compound  system  theory  remark  result
In-Ga-O in the amorphous phase (In:Ga at. ratio 3:1)  In atom (bonded to 6 O at 2.09 to 2.37 Å), pristine structure from quench run 6  LAK on r2SCAN geometries  such values missed their lab check, which had only other elements; a learned potential made the glass  ¹¹⁵In C_Q 110 MHz
In-Ga-O in the amorphous phase (In:Ga at. ratio 2:1)  In atom (bonded to 6 O; 3.30 Å from the defect) at an O vacancy (charge +2; the missing O was bonded to 3 Ga; nearest metals Ga at 2.2 Å, Ga at 2.5 Å, Ga at 2.6 Å, Ga at 2.8 Å and Ga at 3.1 Å)  r2SCAN  such values missed their lab check, which had only other elements; a learned potential made the glass; the structure isn't a minimum in HSE06; the sign means little, as η is near 1  ¹¹⁵In C_Q 155 MHz; asymmetry parameter η of the electric field gradient tensor 1
amorphous In-Zn oxide (In:Zn = 5:1)  In atom (bonded to 5 O; 3.08 Å from the defect) at interstitial H (charge +1; as a hydroxyl; nearest metals In at 2.6 Å, In at 2.8 Å, In at 2.9 Å, In at 2.9 Å and In at 3.1 Å)  r2SCAN  such values missed their lab check, which had only other elements; a learned potential made the glass  ¹¹⁵In C_Q -160 MHz; asymmetry parameter η of the electric field gradient tensor 0.49
In-Zn-O in the amorphous phase (In:Zn at. ratio 2:1)  In atom (bonded to 4 O at 2.04 to 2.07 Å), pristine structure from quench run 3  r2SCAN with semicore states  such values missed their lab check, which had only other elements; a learned potential made the glass  ¹¹⁵In C_Q 348 MHz